Simulation summary

When substitutional Se on the O site in amorphous O45.45Hf18.18Si18.18N18.18 (site-averaged) is calculated with hybrid DFT (HSE06) (remark: this method missed its lab check in oxides; a learned potential made the glass; only 3 of 6 sites gave a value), the vertical charge transition level above the VBM, charge -1 to 0 is 3.08 eV and the vertical charge transition level below the CBM, charge -1 to 0 is 1.43 eV.

When CaNi3PtB (space group P6/mmm) is calculated with DFT (r2SCAN), the main component Vzz of the EFG tensor at B is -0.44 ×10²¹ V/m².

When CaY2Ni9 (space group R-3m) is calculated with r2SCAN + spin-orbit coupling, the magnetic anisotropy constant K is -0.0067 MJ/m³ and the MCA energy is -0.0009 meV per magnetic atom.

When Sc2RhPt (space group P4/mmm) is calculated with DFT (r2SCAN), the main component Vzz of the EFG tensor at Rh is 0.67 ×10²¹ V/m².

We ran r2SCAN + spin-orbit coupling on Pd9CuAg2 (space group P4/mmm) and found that its magnetic anisotropy constant K is 0.016 MJ/m³ and its MCA energy is 0.0020 meV per magnetic atom.

When electrons as charge carriers in MgSb4Te7 (space group P-3m1) is calculated with r2SCAN + spin-orbit coupling (remark: The undoped crystal's own electrons and holes change the coefficient by 10 μV/K or more up to 10¹⁸ per cm³ at 300 K, up to 10¹⁹ at 600 K and up to 10¹⁹ at 900 K, and the second set's often at heavier doping and lower temperature too. Those values hang on the gap, and on giving electrons and holes the same relaxation time. r2SCAN can close a real gap. HSE06 gives these bands a gap of 0.12 eV), the peak thermoelectric power factor per relaxation time at 300 K for a thermopower magnitude of 100 μV/K or more is 1.3 ×10¹⁰ W/(m K² s).

When Hf3Zr3FeGa2 (space group P-62m) is calculated with r2SCAN + spin-orbit coupling, the μ_orb of Hf (spins ∥ c) is -0.005 μB, the μ_orb of Zr (spins ∥ c) is -0.006 μB, the μ_orb of Fe (spins ∥ c) is 0.037 μB and the orbital moment μL of Hf with magnetisation parallel to [210] is -0.008 μB.

When amorphous Sb14Te86 (at.%) is calculated with r2SCAN with HSE06's shift, the calculated E_Tauc is 0.665 eV.

When MnSn2Se3 (space group Pnma) is calculated with DFT (r2SCAN), the TN is 62 K and the T_ord (mean field) is 206 K.

When Ba3Ir4Ge16 (space group I4/mmm) is calculated with DFT (r2SCAN), the main component Vzz of the EFG tensor at Ir is 10.6 ×10²¹ V/m², the ηQ(Ir) is 0.54, the Ir quadrupolar coupling magnitude is 209 MHz and the maximum iridium nuclear quadrupole resonance (NQR) frequency is 110 MHz.

When CaRu2O6 (space group P-31m) is calculated with r2SCAN + spin-orbit coupling, the μ_orb of Ru (spins ∥ c) is -0.011 μB and the orbital moment μL of Ru with magnetisation parallel to [1 −1 0] is -0.011 μB.

When substitutional Cr on the Ti site in Ba2Ti4O9F2 (space group C2/m) (4i site, fractional coordinates 0.17, 0, 0.23, growth regime where this defect forms most readily) is calculated with r2SCAN with HSE06 band edges (remark: further charges may be stable), the formation energy in the 0 charge state with the Fermi level at the valence band maximum is 0.78 eV.